Calculated properties

When an O atom (of a hydroxyl; neighbours Zn at 2.05 Å (which has 4 O), Zn at 2.05 Å (4 O), Zn at 2.15 Å (4 O); H at 0.987 Å; 0.99 Å from the defect) at interstitial H (charge +1; as a hydroxyl; nearest metals Zn at 2.5 Å, Zn at 2.5 Å, Zn at 2.6 Å, Zn at 2.7 Å and Ga at 3.2 Å) in a-In–Ga–Zn–O with cation ratio In:Ga:Zn = 1:1:4 (1 eV broadening, energy scale calibrated to ZnO's measured peak) is calculated with r²SCAN with half a core hole (remark: such values missed their lab check; a learned potential made the glass), the onset energy of the oxygen K-edge NEXAFS spectrum at the 0.25 Mb level is 533.58 eV, the center of gravity of the O K-edge absorption from 528 to 548 eV is 539.94 eV and the energy position E_max of the only O K-edge XAS maximum is 539.9 eV. When an O atom (neighbours Ga at 1.84 Å (which has 4 O), Ga at 1.96 Å (5 O), Ga at 2.04 Å (4 O); 2.48 Å from the defect) at an O vacancy (charge 0; the missing O was bonded to 3 Ga; nearest metals Ga at 1.4 Å, Ga at 1.6 Å, Ga at 2.1 Å, Ga at 3.0 Å and Ga at 3.4 Å) in Ga2O3 in the amorphous phase (1 eV broadening, energy scale calibrated to ZnO's measured peak) is calculated with LAK with a full core hole on r²SCAN geometries (remark: such values missed their lab check; a learned potential made the glass), the onset energy of the oxygen K-edge NEXAFS spectrum at the 0.25 Mb level is 531.85 eV, the center of gravity of the O K-edge absorption from 528 to 548 eV is 538.36 eV, the energy of the 1st of 3 peaks in the oxygen K-edge X-ray absorption spectrum is 533.6 eV, the O K-edge NEXAFS peak energy (2nd peak out of 3) is 538.5 eV and the E_peak (O K-edge absorption, peak 3 of 3) is 542.9 eV. When the mean spectrum of 8 random O atoms in amorphous In-Ga-Zn oxide (In:Ga:Zn = 1:1:2) (defect-free, quenched sample 4, 1 eV broadening, energy scale calibrated to ZnO's measured peak) is calculated with r²SCAN with half a core hole (remark: such values missed their lab check; a learned potential made the glass), the onset energy of the oxygen K-edge NEXAFS spectrum at the 0.25 Mb level is 532.09 eV, the center of gravity of the O K-edge absorption from 528 to 548 eV is 538.98 eV and the energy position E_max of the only O K-edge XAS maximum is 535.4 eV. When an O atom (neighbours Ga at 1.82 Å (which has 4 O), Zn at 2.04 Å (4 O), In at 2.14 Å (6 O), Zn at 2.24 Å (4 O)) in a-InGaZnO4 obtained at a quenching rate of 3 K ps⁻¹ (defect-free, quenched sample 3, 1 eV broadening, energy scale calibrated to ZnO's measured peak) is calculated with r²SCAN with half a core hole (remark: such values missed their lab check; a learned potential made the glass), the onset energy of the oxygen K-edge NEXAFS spectrum at the 0.25 Mb level is 532.42 eV, the center of gravity of the O K-edge absorption from 528 to 548 eV is 538.89 eV, the energy of the 1st of 2 peaks in the oxygen K-edge X-ray absorption spectrum is 534.8 eV and the O K-edge NEXAFS peak energy (2nd peak out of 2) is 543.3 eV. When an O atom (neighbours Ga at 1.84 Å (which has 4 O), Zn at 1.94 Å (5 O), Zn at 2.31 Å (5 O), In at 2.34 Å (6 O)) in a-In–Ga–Zn–O with cation ratio In:Ga:Zn = 1:3:6 (defect-free, quenched sample 1, 1 eV broadening, energy scale calibrated to ZnO's measured peak) is calculated with r²SCAN with half a core hole (remark: such values missed their lab check; a learned potential made the glass), the onset energy of the oxygen K-edge NEXAFS spectrum at the 0.25 Mb level is 531.85 eV, the center of gravity of the O K-edge absorption from 528 to 548 eV is 538.81 eV, the energy of the 1st of 4 peaks in the oxygen K-edge X-ray absorption spectrum is 533.9 eV, the O K-edge NEXAFS peak energy (2nd peak out of 4) is 537.1 eV, the E_peak (O K-edge absorption, peak 3 of 4) is 539.2 eV and the O K-edge XANES peak energy (peak 4 of 4) is 543.6 eV. When the mean spectrum of 8 random O atoms in a-In–Ga–Zn–O with cation ratio In:Ga:Zn = 5:1:3 (defect-free, quenched sample 2, 1 eV broadening, energy scale calibrated to ZnO's measured peak) is calculated with r²SCAN with half a core hole (remark: such values missed their lab check; a learned potential made the glass), the onset energy of the oxygen K-edge NEXAFS spectrum at the 0.25 Mb level is 531.61 eV, the center of gravity of the O K-edge absorption from 528 to 548 eV is 538.60 eV and the energy position E_max of the only O K-edge XAS maximum is 537.1 eV. When an O atom (neighbours In at 2.06 Å (which has 5 O), In at 2.07 Å (6 O), In at 2.10 Å (6 O)) in amorphous oxide of In and Ga in the atomic ratio 3:1 (defect-free, quenched sample 4, 1 eV broadening, energy scale calibrated to ZnO's measured peak) is calculated with r²SCAN with a full core hole (remark: such values missed their lab check; a learned potential made the glass), the onset energy of the oxygen K-edge NEXAFS spectrum at the 0.25 Mb level is 531.38 eV, the center of gravity of the O K-edge absorption from 528 to 548 eV is 538.22 eV, the energy of the 1st of 2 peaks in the oxygen K-edge X-ray absorption spectrum is 533.3 eV and the O K-edge NEXAFS peak energy (2nd peak out of 2) is 538.6 eV. We ran LAK with a full core hole on r²SCAN geometries on an O atom (neighbours Ga at 1.96 Å (which has 5 O), Ga at 2.10 Å (5 O), In at 2.22 Å (6 O)) in amorphous In-Ga-Zn oxide (In:Ga:Zn = 4:2:3) (defect-free, quenched sample 1, 1 eV broadening, energy scale calibrated to ZnO's measured peak) (remark: such values missed their lab check; a learned potential made the glass) and found that its onset energy of the oxygen K-edge NEXAFS spectrum at the 0.25 Mb level is 531.82 eV, its center of gravity of the O K-edge absorption from 528 to 548 eV is 538.45 eV, its energy of the 1st of 2 peaks in the oxygen K-edge X-ray absorption spectrum is 533.5 eV and its O K-edge NEXAFS peak energy (2nd peak out of 2) is 539.3 eV. When an O atom (neighbours In at 2.10 Å (which has 6 O), In at 2.11 Å (6 O), In at 2.13 Å (6 O)) in In2O3 in the amorphous phase (defect-free, quenched sample 1, 1 eV broadening, energy scale calibrated to ZnO's measured peak) is calculated with r²SCAN with half a core hole (remark: such values missed their lab check; a learned potential made the glass), the onset energy of the oxygen K-edge NEXAFS spectrum at the 0.25 Mb level is 531.16 eV, the center of gravity of the O K-edge absorption from 528 to 548 eV is 538.39 eV, the energy of the 1st of 4 peaks in the oxygen K-edge X-ray absorption spectrum is 532.9 eV, the O K-edge NEXAFS peak energy (2nd peak out of 4) is 534.1 eV, the E_peak (O K-edge absorption, peak 3 of 4) is 536.7 eV and the O K-edge XANES peak energy (peak 4 of 4) is 540.4 eV. We ran LAK with a full core hole on r²SCAN geometries on an O atom (neighbours Zn at 1.96 Å (which has 4 O), In at 2.08 Å (6 O), In at 2.17 Å (5 O), Zn at 2.31 Å (5 O); 2.68 Å from the defect) at an O vacancy (charge 0; the missing O was bonded to 2 In and 1 Zn; nearest metals In at 1.7 Å, Zn at 1.7 Å, In at 1.8 Å, Zn at 3.4 Å and Zn at 3.5 Å) in amorphous In-Zn oxide (In:Zn = 1:1) (1 eV broadening, energy scale calibrated to ZnO's measured peak) (remark: such values missed their lab check; a learned potential made the glass) and found that its onset energy of the oxygen K-edge NEXAFS spectrum at the 0.25 Mb level is 530.96 eV, its center of gravity of the O K-edge absorption from 528 to 548 eV is 538.27 eV, its energy of the 1st of 4 peaks in the oxygen K-edge X-ray absorption spectrum is 532.9 eV, its O K-edge NEXAFS peak energy (2nd peak out of 4) is 534.9 eV, its E_peak (O K-edge absorption, peak 3 of 4) is 537.0 eV and its O K-edge XANES peak energy (peak 4 of 4) is 542.9 eV. We ran LAK with a full core hole on r²SCAN geometries on an O atom (neighbours Zn at 2.01 Å (which has 4 O), In at 2.16 Å (6 O), In at 2.17 Å (7 O), In at 2.44 Å (6 O)) in a-In–Ga–Zn–O with cation ratio In:Ga:Zn = 4:1:1 (defect-free, quenched sample 4, 1 eV broadening, energy scale calibrated to ZnO's measured peak) (remark: such values missed their lab check; a learned potential made the glass) and found that its onset energy of the oxygen K-edge NEXAFS spectrum at the 0.25 Mb level is 531.35 eV, its center of gravity of the O K-edge absorption from 528 to 548 eV is 538.43 eV, its energy of the 1st of 3 peaks in the oxygen K-edge X-ray absorption spectrum is 533.2 eV, its O K-edge NEXAFS peak energy (2nd peak out of 3) is 539.5 eV and its E_peak (O K-edge absorption, peak 3 of 3) is 544.9 eV. We ran LAK with a full core hole on r²SCAN geometries on an O atom (neighbours Ga at 1.85 Å (which has 4 O), Ga at 1.93 Å (5 O), In at 2.23 Å (5 O); 2.57 Å from the defect) at an O vacancy (charge 0; the missing O was bonded to 1 In, 1 Ga and 1 Zn; nearest metals Zn at 1.7 Å, In at 1.8 Å, Ga at 2.4 Å, Zn at 2.9 Å and In at 3.2 Å) in a-In–Ga–Zn–O with cation ratio In:Ga:Zn = 2:1:2 (1 eV broadening, energy scale calibrated to ZnO's measured peak) (remark: such values missed their lab check; a learned potential made the glass) and found that its onset energy of the oxygen K-edge NEXAFS spectrum at the 0.25 Mb level is 531.92 eV, its center of gravity of the O K-edge absorption from 528 to 548 eV is 538.78 eV, its energy of the 1st of 3 peaks in the oxygen K-edge X-ray absorption spectrum is 534.3 eV, its O K-edge NEXAFS peak energy (2nd peak out of 3) is 538.4 eV and its E_peak (O K-edge absorption, peak 3 of 3) is 543.8 eV.